Simulation summary

Within DFT-r2SCAN, an In atom (bonded to 5 O and 1 H; to 6 O without the defect; 2.09 Å from the defect) at interstitial H (charge -1; as H on metal; nearest metals Zn at 1.6 Å, In at 2.1 Å, Ga at 2.7 Å, Zn at 2.8 Å and In at 3.2 Å) in amorphous 2:1:1 indium-gallium-zinc oxide (remark: such values missed their lab check, which had only other elements; a learned potential made the glass; usually not the lowest form at this charge; the sign means little, as η is near 1) is found to have a quadrupole coupling C_Q of ¹¹⁵In of -210 MHz and a field-gradient asymmetry η of 0.90.
An In atom (with a share of the trapped electrons; neighbours O at 2.16, 2.16, 2.21 and 2.29 Å; nearest metal Zn at 2.79 Å; 1.71 Å from the defect) at an O vacancy (charge 0; the missing O was bonded to 1 In and 3 Zn; nearest metals Zn at 1.6 Å, In at 1.7 Å, Zn at 1.8 Å, Zn at 2.8 Å and Zn at 3.3 Å) in amorphous form of InGaZnO<sub>4</sub> was studied in LAK on r2SCAN geometries (remark: such values missed their lab check, which had only other elements; a learned potential made the glass; includes a lasting rearrangement of the glass), where its quadrupole coupling C_Q of ¹¹⁵In equals -154 MHz and its field-gradient asymmetry η equals 0.58.
Within LAK on r2SCAN geometries, an In atom (bonded to 5 O; 2.57 Å from the defect) at an O vacancy holding two H (charge +2; as one H on metal and a hydroxyl; the missing O was bonded to 3 In; nearest metals In at 2.0 Å, In at 2.3 Å, In at 2.6 Å, In at 2.9 Å and In at 3.3 Å) in amorphous 5:1:6 indium-gallium-zinc oxide (remark: such values missed their lab check, which had only other elements; a learned potential made the glass) is found to have a quadrupole coupling C_Q of ¹¹⁵In of -197 MHz.
Within HSE06 on r2SCAN geometries, an In atom (bonded to 6 O; 2.85 Å from the defect) at an O vacancy holding one H (charge +1; as H on metal; the missing O was bonded to 2 In and 2 Ga; nearest metals In at 2.2 Å, Ga at 2.4 Å, Ga at 2.4 Å, In at 2.8 Å and Ga at 3.4 Å) in amorphous In-Ga oxide (In:Ga = 1:1) (remark: such values missed their lab check, which had only other elements; a learned potential made the glass) is found to have a quadrupole coupling C_Q of ¹¹⁵In of -315 MHz.
An In atom (bonded to 5 O; 3.79 Å from the defect) at an O vacancy holding one H (charge +1; as H on metal; the missing O was bonded to 1 In and 3 Zn; nearest metals Zn at 2.0 Å, In at 2.1 Å, Zn at 2.4 Å, Zn at 2.5 Å and Zn at 3.4 Å) in amorphous 3:1:2 indium-gallium-zinc oxide was studied in LAK on r2SCAN geometries (remark: such values missed their lab check, which had only other elements; a learned potential made the glass), where its quadrupole coupling C_Q of ¹¹⁵In equals 164 MHz.
An In atom (bonded to 5 O at 2.05 to 2.33 Å) in amorphous 10:1:1 indium-gallium-zinc oxide (defect-free, melt-quenched sample 2) was studied in LAK on r2SCAN geometries (remark: such values missed their lab check, which had only other elements; a learned potential made the glass), where its quadrupole coupling C_Q of ¹¹⁵In equals -157 MHz.
An In atom (bonded to 6 O at 2.07 to 2.54 Å) in amorphous In-Ga-Zn oxide (In:Ga:Zn = 5:1:3) (defect-free, quenched sample 4) was studied in r2SCAN with semicore states (remark: such values missed their lab check, which had only other elements; a learned potential made the glass; the sign means little, as η is near 1), where its quadrupole coupling C_Q of ¹¹⁵In equals -224 MHz.
An In atom (bonded to 6 O; 3.87 Å from the defect) at interstitial H (charge -1; as a hydroxyl; nearest metals In at 2.6 Å, In at 2.6 Å, In at 3.2 Å, Ga at 3.3 Å and Zn at 3.7 Å) in amorphous 3:1:1 indium-gallium-zinc oxide was studied in HSE06 on r2SCAN geometries (remark: such values missed their lab check, which had only other elements; a learned potential made the glass; metals trap two of the electrons, and in HSE06 such forms are almost never as stable as charge +1), where its quadrupole coupling C_Q of ¹¹⁵In equals -210 MHz.
An In atom (bonded to 5 O; 3.51 Å from the defect) at an O vacancy holding one H (charge +1; as H on metal; the missing O was bonded to 3 In; nearest metals In at 1.8 Å, In at 2.1 Å, In at 3.5 Å, In at 3.6 Å and In at 3.6 Å) in non-crystalline In-Zn oxide of metal composition In:Zn = 2:1 was studied in LAK on r2SCAN geometries (remark: such values missed their lab check, which had only other elements; a learned potential made the glass; includes a lasting rearrangement of the glass), where its quadrupole coupling C_Q of ¹¹⁵In equals -188 MHz.
An In atom (bonded to 6 O; 3.54 Å from the defect) at an O vacancy holding two H (charge +2; as one H on metal and a hydroxyl; the missing O was bonded to 2 In and 2 Zn; nearest metals Zn at 2.0 Å, In at 2.1 Å, In at 2.6 Å, Zn at 3.0 Å and Zn at 3.0 Å) in non-crystalline In-Zn oxide of metal composition In:Zn = 1:2 was studied in HSE06 on r2SCAN geometries (remark: such values missed their lab check, which had only other elements; a learned potential made the glass), where its quadrupole coupling C_Q of ¹¹⁵In equals 116 MHz.
Within r2SCAN with semicore states, an In atom (bonded to 6 O at 2.10 to 2.39 Å) in amorphous 4:2:3 indium-gallium-zinc oxide (defect-free, melt-quenched sample 1) (remark: such values missed their lab check, which had only other elements; a learned potential made the glass) is found to have a quadrupole coupling C_Q of ¹¹⁵In of -246 MHz.
An In atom (bonded to 5 O; 3.97 Å from the defect) at an O vacancy (charge +2; the missing O was bonded to 3 In and 1 Ga; nearest metals Ga at 2.1 Å, In at 2.2 Å, In at 2.6 Å, In at 2.6 Å and Ga at 3.3 Å) in non-crystalline In-Ga oxide of metal composition In:Ga = 2:1 was studied in DFT-r2SCAN (remark: such values missed their lab check, which had only other elements; a learned potential made the glass), where its quadrupole coupling C_Q of ¹¹⁵In equals 148 MHz and its field-gradient asymmetry η equals 0.24.
An In atom (bonded to 5 O at 2.12 to 2.37 Å) in amorphous 1:1:4 indium-gallium-zinc oxide (defect-free, melt-quenched sample 3) was studied in r2SCAN with semicore states (remark: such values missed their lab check, which had only other elements; a learned potential made the glass), where its quadrupole coupling C_Q of ¹¹⁵In equals -219 MHz.
Within HSE06 on r2SCAN geometries, an In atom (bonded to 6 O at 2.06 to 2.40 Å) in amorphous form of In<sub>2</sub>O<sub>3</sub> (defect-free, melt-quenched sample 4) (remark: such values missed their lab check, which had only other elements; a learned potential made the glass; the sign means little, as η is near 1) is found to have a quadrupole coupling C_Q of ¹¹⁵In of 255 MHz.
An In atom (neighbours O at 2.01, 2.11, 2.11, 2.14 and 2.24 Å; nearest metal Zn at 3.17 Å; 2.41 Å from the defect) at interstitial H (charge +1; as a hydroxyl; nearest metals In at 2.4 Å, Ga at 2.5 Å, Ga at 2.6 Å, Ga at 2.8 Å and Ga at 3.0 Å) in amorphous 1:4:1 indium-gallium-zinc oxide was studied in DFT-r2SCAN (remark: such values missed their lab check, which had only other elements; a learned potential made the glass), where its quadrupole coupling C_Q of ¹¹⁵In equals -128 MHz and its field-gradient asymmetry η equals 0.15.
Within HSE06 on r2SCAN geometries, an In atom (bonded to 6 O; 3.89 Å from the defect) at interstitial H (charge -1; as H on metal; nearest metals In at 1.7 Å, In at 1.9 Å, In at 2.7 Å, In at 2.8 Å and In at 3.4 Å) in amorphous In-Zn oxide (In:Zn = 1:1) (remark: such values missed their lab check, which had only other elements; a learned potential made the glass; usually not the lowest form at this charge; the sign means little, as η is near 1) is found to have a quadrupole coupling C_Q of ¹¹⁵In of 272 MHz.